DFT results

| Formula | Symmetry | System | Theory | Result |
|---|---|---|---|---|
| orthorhombic Li$_{2}$MnSe$_{2}$ | Pmma, no. 51 | double counting: following, kelvin: 600 | PBEsol+DMFT at 600 K, paramagnetic | paramagnet's gap by DMFT 3.0 eV; paramagnet's largest lasting local moment along one axis by DMFT 4.8 μB; largest instantaneous local moment along one axis by DMFT 4.78 μB |
| L12 Ni$_{3}$Pd | - | double counting: fixed, kelvin: 600 | PBEsol+DMFT at 600 K with a fixed double counting, paramagnetic | paramagnet's gap by DMFT 0.0 eV; mass enhancement by DMFT 2.2; electronic heat capacity coefficient γ by DMFT, per formula unit 82.6 mJ/(mol K²); paramagnet's largest lasting local moment along one axis by DMFT 0.4 μB; largest instantaneous local moment along one axis by DMFT 1.05 μB |
| monoclinic Na$_{2}$O$_{3}$Rh | C2/m, no. 12 | u: 8.0, double counting: following, kelvin: 600 | PBEsol+DMFT at 600 K with U = 8 eV, paramagnetic | paramagnet's gap by DMFT 0.0 eV; mass enhancement by DMFT 2.1; electronic heat capacity coefficient γ by DMFT, per formula unit 34.6 mJ/(mol K²); paramagnet's largest lasting local moment along one axis by DMFT 0.6 μB; largest instantaneous local moment along one axis by DMFT 1.40 μB |
| Ca4VO5 | R-3m | double counting: following, kelvin: 600 | PBEsol+DMFT at 600 K, paramagnetic | paramagnet's gap by DMFT 2.7 eV; paramagnet's largest lasting local moment along one axis by DMFT 2.9 μB; largest instantaneous local moment along one axis by DMFT 2.96 μB |